gas-phase addition MoO2(acac)2 + BCl3 → MoO(BCl2O)(acac)2Cl, acac: acetylacetonate
functional: ωB97X-D3(BJ)
q_Hirshfeld(Mo) in the product: 0.95 e
q_Hirshfeld(B) in the product: 0.19 e